First-principles data

Mo3 S5 Ta1 Te3 (space group Pm, no. 6), +2.4% strain applied along the [100] axis by r2SCAN+D3(BJ) => lattice parameter along the a axis 5.921 angstrom, lattice parameter b 3.221 angstrom, unit cell dimension c 13.30 angstrom, crystal density 6.625 g/cc, average nearest-neighbour interatomic distance 2.498 angstrom, distance from sulfur to the closest atom in its first coordination shell 2.387 angstrom
La1 O3 Y1 (space group P3m1, no. 156), +2% biaxial strain parallel to (0001) by DFT (PBEsol) => lattice parameter along the a axis 3.855 angstrom, unit cell dimension c 5.770 angstrom, crystal density 6.167 g/cc, average nearest-neighbour interatomic distance 2.313 angstrom, distance from lanthanum to the closest atom in its first coordination shell 2.353 angstrom, maximum distance from La to its first-shell neighbors 2.595 angstrom
Mo3ReS5Se3 (space group Pm) by PBE+D3(BJ) => lattice parameter along the a axis 5.492 angstrom, lattice parameter b 3.164 angstrom, unit cell dimension c 12.34 angstrom, crystal density 6.749 g/cc, average nearest-neighbour interatomic distance 2.428 angstrom, lattice angle β of the conventional cell 90.09 degrees
Cu1 Ga1 S1 Se1 (space group Cc, no. 9), -0.75% biaxial strain parallel to (001) by DFT (PBE) => lattice parameter along the a axis 7.748 angstrom, lattice parameter b 7.751 angstrom, unit cell dimension c 6.717 angstrom, crystal density 4.901 g/cc, average nearest-neighbour interatomic distance 2.338 angstrom, distance from sulfur to the closest atom in its first coordination shell 2.287 angstrom
Al2 Co3 Li1 O8 (space group R3m, no. 160) by PBE+U => lattice parameter along the a axis 5.668 angstrom, unit cell dimension c 13.83 angstrom
Mo1 S8 V2 W1 (space group Pmm2, no. 25), -3% biaxial strain parallel to (010) by PBE+D3(BJ) => lattice parameter along the a axis 3.050 angstrom, lattice parameter b 11.89 angstrom, unit cell dimension c 5.288 angstrom, crystal density 5.527 g/cc, average nearest-neighbour interatomic distance 2.333 angstrom, distance from molybdenum to the closest atom in its first coordination shell 2.367 angstrom
TiS (space group P63/mmc), +1.6% uniaxial strain along [0001] by DFT (PBEsol) => lattice parameter along the a axis 3.192 angstrom, unit cell dimension c 6.518 angstrom, crystal density 4.616 g/cc, average nearest-neighbour interatomic distance 2.460 angstrom, distance from sulfur to the closest atom in its first coordination shell 2.460 angstrom, maximum distance from S to its first-shell neighbors 2.460 angstrom; vs experiment: unstrained TiS (P63/mmc): density = 4.46 g/cm³; unstrained TiS (hP4, P63/mmc): a = 3.3 Å
Be1 S2 (space group Cccm, no. 66), +4.5% biaxial strain parallel to (001) by DFT (PBEsol) => lattice parameter along the a axis 5.630 angstrom, lattice parameter b 7.823 angstrom, unit cell dimension c 5.872 angstrom, crystal density 1.878 g/cc, average nearest-neighbour interatomic distance 2.117 angstrom, distance from sulfur to the closest atom in its first coordination shell 2.117 angstrom
Ni3 Sb1 Sn3 (space group Cm, no. 8), +1.5% biaxial strain parallel to (100) by DFT (PBE) => lattice parameter along the a axis 12.16 angstrom, lattice parameter b 4.153 angstrom, unit cell dimension c 5.403 angstrom, crystal density 8.280 g/cc, average nearest-neighbour interatomic distance 2.633 angstrom, distance from tin to the closest atom in its first coordination shell 2.564 angstrom
cubic K2SnCl6 (space group Fm-3m), -1% uniaxial strain along [111] by DFT (r2SCAN) => lattice parameter along the a axis 9.980 angstrom, crystal density 2.737 g/cc, average nearest-neighbour interatomic distance 2.679 angstrom, distance from tin to the closest atom in its first coordination shell 2.440 angstrom, maximum distance from Sn to its first-shell neighbors 2.440 angstrom, mean transverse normal strain 0.236 %; vs experiment: unstrained K2SnCl6 (K2PtCl6 type, Fm-3m): a = 9.98 Å; unstrained K2SnCl6 (cubic, Fm-3m): density = 2.71 g/cm³
RbFe3F10 (space group I-42m) by PBE+U => lattice parameter along the a axis 7.633 angstrom, unit cell dimension c 10.81 angstrom
Bi2 Fe1 O6 Sc1 (space group R3, no. 146), +0.75% biaxial strain parallel to (0001) by DFT (PBEsol) (remark: not the ground state) => lattice parameter along the a axis 5.683 angstrom, unit cell dimension c 13.98 angstrom, crystal density 7.830 g/cc, average nearest-neighbour interatomic distance 2.059 angstrom, distance from oxygen to the closest atom in its first coordination shell 1.957 angstrom, maximum distance from O to its first-shell neighbors 2.514 angstrom